Computed values

formula & symmetry & case & functional & remark & surface formation energy [J/m²] \\
\hline
TaNi6Cu5(001) slab & P2/m, monoclinic & 12.2 Å thick film & r²SCAN & - & 1.84 \\
CdHg2Se3(010) slab & Cc, monoclinic & 13.0 Å thick film & SevenNet-l3i5+D3(BJ) (machine-learned potential) & - & 0.37 \\
CaAuAs & P-6m2 & (11-20) surface, 19.5 Å film & r²SCAN+rVV10+SOC & doubtful: it includes the strain energy of another functional's geometry & 1.03 \\
CuZn3Ga & Cmcm & (100) surface, 6.4 Å film & r²SCAN+D3(BJ)-ATM & doubtful: it includes the strain energy of another functional's geometry & 1.12 \\